When the (11-20) surface of wurtzite AlP (space group P63mc) (7.7 Å film) is calculated with DFT-r2SCAN, the surface energy is 0.94 J/m². We ran HISS on FeIrPt6 (100) (space group #139) (7.7-Å-thick slab) (remark: doubtful: it includes the strain energy of another functional's geometry) and found that its surface energy is 2.39 J/m².